Q: What does r²SCAN+rVV10 give for a (104) slab of Ta5W3 (P4/mmm, No. 123)?
A: The vacuum work function is 4.98 eV.

Q: What does r²SCAN give for a (211) slab of BaSrMo2O6 (Fm-3m, No. 225)?
A: The vacuum work function is 3.45 eV.

Task: estimate the r²SCAN result for a (110) slab of Th5BS4 (I4/m, No. 87).
Answer: vacuum work function 2.56 eV

Task: estimate the r²SCAN+rVV10 result for a (10-11) slab of AgSn2Se3 (P-3m1, No. 164).
Answer: vacuum work function 4.94 eV

Task: estimate the r²SCAN result for a (-211) slab of Fe13Si2 (P-1, No. 2).
Answer: vacuum work function 4.72 eV

Task: estimate the r²SCAN result for a (170) slab of Mg3Ir2P2 (Cmcm, No. 63).
Answer: vacuum work function 3.65 eV

Task: estimate the r²SCAN result for a (21-32) slab of DyZn5 (P6/mmm, No. 191).
Answer: vacuum work function 4.21 eV

Q: What does r²SCAN give for a (010) slab of monoclinic iron germanide?
A: The vacuum work function is 4.80 eV.

Task: estimate the r²SCAN result for a (301) slab of PrPd4Sb2 (P4_2/mnm, No. 136).
Answer: vacuum work function 4.19 eV

Task: estimate the r²SCAN result for the (10-10) surface of D019 Fe3Sn (P63/mmc).
Answer: vacuum work function 4.52 eV

Task: estimate the r²SCAN+rVV10 result for a (001) slab of Sc3Te2Se2 (C2/m, No. 12).
Answer: vacuum work function 4.37 eV

Q: What does r²SCAN give for the (112) surface of HoTi2Ga4 (I4/mmm)?
A: The vacuum work function is 3.96 eV.

Q: What does r²SCAN give for a (321) slab of TaMo4 (I4/m, No. 87)?
A: The vacuum work function is 4.14 eV.

Q: What does r²SCAN give for a (10-17) slab of Sc2GeSe (R-3m, No. 166)?
A: The vacuum work function is 4.30 eV.

Task: estimate the r²SCAN result for the (010) surface of ScNiGa2 (Cmcm) (no spin).
Answer: vacuum work function 3.45 eV

Task: estimate the r²SCAN+rVV10 result for a (100) slab of Y3NiSn2 (Pnma, No. 62).
Answer: vacuum work function 3.93 eV

Q: What does r²SCAN give for a (10-12) slab of DyAl2Ge2 (P-3m1, No. 164)?
A: The vacuum work function is 4.19 eV.

Task: estimate the r²SCAN result for a (01-18) slab of HfTi2N2 (R-3m, No. 166).
Answer: vacuum work function 2.88 eV

Q: What does r²SCAN give for a (101) slab of Sc2RhAl (P4/mmm, No. 123)?
A: The vacuum work function is 3.46 eV.

Task: estimate the r²SCAN result for a (11-2) slab of Ni7PdGe8 (P-1, No. 2) (non-spin-polarized).
Answer: vacuum work function 4.91 eV

Q: What does r²SCAN+rVV10 give for a (013) slab of Hf2Sn (Pnma, No. 62)?
A: The vacuum work function is 4.13 eV.

Q: What does r²SCAN give for a (170) slab of PrIrIn2 (Cmcm, No. 63)?
A: The vacuum work function is 3.43 eV.

Task: estimate the r²SCAN result for a (11-26) slab of MnFe8 (R-3, No. 148).
Answer: vacuum work function 4.07 eV

Q: What does r²SCAN give for a (101) slab of LuPt2Si2 (I4/mmm, No. 139)?
A: The vacuum work function is 3.73 eV.

Q: What does r²SCAN give for a (101) slab of Mo2Be (I4/mcm, No. 140)?
A: The vacuum work function is 4.33 eV.

Q: What does r²SCAN give for a (103) slab of LaMn2P2 (I4/mmm, No. 139)?
A: The vacuum work function is 3.03 eV.

Q: What does r²SCAN+rVV10 give for a (010) slab of HfCu (Cmcm, No. 63)?
A: The vacuum work function is 3.74 eV.

Task: estimate the PBEsol result for a (11-20) slab of Zr2NiAl3 (R-3m, No. 166) (non-spin-polarized).
Answer: vacuum work function 4.19 eV

Q: What does r²SCAN+rVV10 give for a (20-23) slab of MoSn2 (P6_222, No. 180)?
A: The vacuum work function is 4.37 eV.

Task: estimate the r²SCAN result for a (111) slab of thorium digermanide (Cmcm, No. 63).
Answer: vacuum work function 3.48 eV

Task: estimate the r²SCAN result for a (0001) slab of Tm6RuO12 (R-3, No. 148).
Answer: vacuum work function 5.82 eV

Task: estimate the LDA result for the (01-14) surface of Y5N4 (P-3m1).
Answer: vacuum work function 2.64 eV